Calculated properties

When the gas-phase dissociative electron attachment e⁻ + Sb(NMe2) → Sb⁻ + NMe2 is calculated with r2SCAN-D4//ωB97X-D3(BJ) (remark: not checked against measurements; a ground state's spin is unsure), the thermochemical reaction threshold ΔE(0 K) is 0.70 eV. We ran r2SCAN on an O atom (bonded to 1 In and 2 Ga; 3.03 Å from the defect) at interstitial H (charge +1; as a hydroxyl; nearest metals In at 2.6 Å, In at 2.6 Å, In at 3.0 Å, Ga at 3.2 Å and In at 3.8 Å) in amorphous In-Ga-Zn-O (In:Ga:Zn = 3:1:1) (remark: such values missed their lab check; a learned potential made the glass) and found that its ¹⁷O quadrupole coupling constant (C_Q) is 4.87 MHz and its EFG tensor asymmetry is 0.56.